DFT results

Compound	Space group	Functional	Wavelength (dip in reflectance) [nm]	Reflectance (dip in reflectance) [%]
tetragonal CaCuAl3 intermetallic	I4mm	r²SCAN	700	49
rhombohedral Y8Ge3BiTe4	R-3m	r2SCAN+rVV10	420	32
silver subfluoride (Ag2F)	P-3m1	r²SCAN	530	11
hexagonal strontium palladium gallium germanide (Sr3PdGa3Ge2)	P-62m	r²SCAN	700	54
hexagonal Y5NiPb3 intermetallic	P63/mcm	r²SCAN	580	44
PtTe2	P63mc	r2SCAN+rVV10	560	51
hexagonal Sc2ZrGa6 intermetallic	P6/mmm	r²SCAN	620	51
tetragonal Mg5PdGa4 intermetallic	P4/mmm	r²SCAN	450	59
tetragonal Zn5Ga3 intermetallic	I-4m2	r²SCAN	570	82
YPtSn	P-62m	r²SCAN	470	41
LaMn2Al9	P6/mmm	r²SCAN	520	52
LaYAu2	P4/mmm	r²SCAN	620	53
monoclinic MgIn2Sn6 intermetallic	C2/m	r²SCAN	670	46
cubic Al2La6CO	Fm-3m	r²SCAN	540	50
Mg4Ag2Zn	R-3m	r²SCAN	690	69
trigonal bismuth aluminum tantalum oxide (BiAlTaO6)	P312	r²SCAN	570	16